First-principles data

Task: estimate the r²SCAN+rVV10 result for La₅PSb₄ [I4/mmm].
Answer: stiffness matrix element C11 103 GPa, stiffness matrix element C12 56.7 GPa, stiffness matrix element C13 17.7 GPa, stiffness matrix element C33 146 GPa, stiffness matrix element C44 23.2 GPa and stiffness matrix element C66 63.6 GPa

Q: What does DFT-r2SCAN give for Cu₂Pd₃Ti₂ [C2/m]?
A: The stiffness matrix element C46 is 1.8 GPa.

Task: estimate the DFT-r2SCAN result for AuPd₄Pt₂ [C2/m].
Answer: stiffness matrix element C11 271 GPa, stiffness matrix element C12 184 GPa, stiffness matrix element C13 156 GPa, stiffness matrix element C22 223 GPa, stiffness matrix element C23 170 GPa and stiffness matrix element C33 246 GPa

Q: What does DFT-r2SCAN give for Mo₁₁V [Immm]?
A: The stiffness matrix element C44 is 102 GPa, the stiffness matrix element C55 is 165 GPa and the stiffness matrix element C66 is 101 GPa.

Q: What does DFT-r2SCAN give for CoMg₂Si₂ [C2/m]?
A: The stiffness matrix element C11 is 174 GPa, the stiffness matrix element C12 is 53.7 GPa, the stiffness matrix element C13 is 63.1 GPa, the stiffness matrix element C22 is 198 GPa, the stiffness matrix element C23 is 55.0 GPa and the stiffness matrix element C33 is 188 GPa.

Task: estimate the DFT-r2SCAN result for ScAl2B28 [P1].
Answer: stiffness matrix element C44 217 GPa, stiffness matrix element C55 210 GPa, stiffness matrix element C66 200 GPa, stiffness matrix element C14 19.7 GPa, stiffness matrix element C15 15.5 GPa and stiffness matrix element C16 4.0 GPa

Q: What does DFT-r2SCAN give for Al₈Mn₄Sm [I4/mmm]?
A: The stiffness matrix element C11 is 234 GPa, the stiffness matrix element C12 is 28.1 GPa, the stiffness matrix element C13 is 33.2 GPa, the stiffness matrix element C33 is 194 GPa, the stiffness matrix element C44 is 74.4 GPa and the stiffness matrix element C66 is 67.4 GPa.

Q: What does DFT-r2SCAN give for InPd₈Te₂ [C2/m]?
A: The stiffness matrix element C11 is 114 GPa, the stiffness matrix element C12 is 93.8 GPa, the stiffness matrix element C13 is 89.4 GPa, the stiffness matrix element C22 is 162 GPa, the stiffness matrix element C23 is 129 GPa and the stiffness matrix element C33 is 218 GPa.